r2SCAN gives La2 Pd3 Pt1 Sb4 (P-4m2, #115) a worst-axis ρ0λ of 40.1 ×10⁻¹⁶ Ω m². r²SCAN+rVV10 predicts that SrSnBi2 (P4/mmm) has a worst-axis ρ0λ of 13.6 ×10⁻¹⁶ Ω m².